Calculated properties

At the PBEsol on r2SCAN+rVV10 geometries level, a freestanding (001)-oriented HfO2 thin film 6 cation layers thick, cut from the ferroelectric orthorhombic Pca2_1 phase (polar axis c, 1×2 cell, with 1 × (OH⁻ added on the positive face and H⁺ added on the negative face) per 52 Å² cell) (remark: not checked against measurements; includes the effect of the field from its faces' net charge) shows an excess energy per surface area (mean of both faces, relative to the crystal and free H2O at 0 K) of 1.538 J/m² and an energy relative to the bulk monoclinic (P21/c) phase and free H2O at 0 K of 479.0 meV per cation. According to one-shot HSE06 on r2SCAN+rVV10 orbitals and geometries, a freestanding (011)-oriented Hf0.5Zr0.5O2 thin film 8 cation layers thick, cut from the ferroelectric orthorhombic Pca2_1 phase (polar axis c, Hf and Zr in alternate planes, with 1 × (O replaced by 2 Cl) on each face per 37 Å² cell, faces named by its polarization as cut) (remark: not checked against measurements; the film left that phase as it relaxed, and what it became depends on the search) has an excess energy per surface area (mean of both faces, relative to the crystal and free HCl and H2O at 0 K) of 0.632 J/m² and an energy relative to the bulk monoclinic (P21/c) phase and free HCl and H2O at 0 K of 250.9 meV per cation. At the one-shot HSE06 on r2SCAN+rVV10 orbitals and geometries level, a freestanding (101)-oriented ZrO2 thin film 4 cation layers thick, cut from the ferroelectric orthorhombic Pca2_1 phase (polar axis c, bare) (remark: not checked against measurements; includes the effect of the field from its faces' net charge) shows an excess energy per surface area (mean of both faces, relative to the crystal) of 1.620 J/m² and an energy relative to the bulk monoclinic (P21/c) phase of 999.9 meV per cation. At the PBEsol on r2SCAN+rVV10 geometries level, a freestanding (0001)-oriented film of wurtzite ZnO (P63mc, 6 cation layers thick) (bare, faces named by its polarization as cut) (remark: not checked against measurements; the film left that phase as it relaxed, and what it became depends on the search) shows an excess energy per surface area (mean of both faces, relative to the crystal) of 1.577 J/m², an energy relative to the bulk wurtzite (P63mc) phase of 296.5 meV per cation and a vacuum level at the polarization's positive face minus that at its negative face of 0.00 eV.